Calculated properties

formula & symmetry & method & result \\
\hline
K3AgU3S8 & R-3m & r2SCAN+rVV10 & nearest neighbours (U–S) 2.69 Å; nearest neighbours (Ag–S) 2.84 Å; nearest neighbours (K–S) 3.14 Å \\
Ti6C3O2 & C2/m & DFT-r2SCAN & mean Bader basin volume (Ti) 9.8 Å³; mean Bader basin volume (C) 12.7 Å³; mean Bader basin volume (O) 10.8 Å³ \\
Fe2LiNaCl8 & I-4m2 & r2SCAN+U+rVV10 & magnetic moment 0.0 μB/atom \\
alpha-dicobalt silicide & - & DFT-r2SCAN & mean Bader charge (Co) -0.25 e; mean Bader charge (Si) 0.50 e \\
CuIr2La4 & C2/m & DFT-r2SCAN & permittivity at 633 nm (ε1) -1.6; permittivity at 633 nm (ε2) 14 \\
Pd3TiZr2 & Imma & DFT-r2SCAN & mean Bader basin volume (Zr) 15.0 Å³; mean Bader basin volume (Ti) 10.1 Å³; mean Bader basin volume (Pd) 21.5 Å³ \\
IrRuMn2 & P4/mmm & DFT-r2SCAN & permittivity at 633 nm (ε1) 8.5; permittivity at 633 nm (ε2) 42 \\
SnRh4Y2Ge3 & P-4m2 & DFT-r2SCAN & formation energy -0.9 eV/atom \\
CrVP2O8F2 & P-1 & r2SCAN+U & elastic constant (C44) 68.6 GPa; elastic constant (C55) 68.3 GPa; elastic constant (C66) 18.1 GPa; elastic constant (C14) -5.1 GPa; elastic constant (C15) 1.1 GPa; elastic constant (C16) -11.0 GPa \\
Zn4AuPt & C2/m & DFT-r2SCAN & unscreened plasma energy of free electrons 7.63 eV; least unscreened plasma energy over polarisations 6.74 eV; lowest plasmon 14.26 eV; plasmonic quality −ε1/ε2 at 633 nm 1.2; sunlight absorbed by an opaque piece 26 %; daylight through a 10 nm film 33 % \\
Ga3YLa & Cmcm & DFT-r2SCAN & interband ε2 (0.5 eV) 26; interband ε2 (0.75 eV) 38; interband ε2 (1 eV) 30; interband ε2 (1.25 eV) 18; interband ε2 (1.5 eV) 20; interband ε2 (2 eV) 15 \\
InPd5Mg4 & P4/mmm & DFT-r2SCAN & colour CIELAB (L*) 82; colour CIELAB (a*) 2; colour CIELAB (b*) 13; colour CIELAB (C*) 13 \\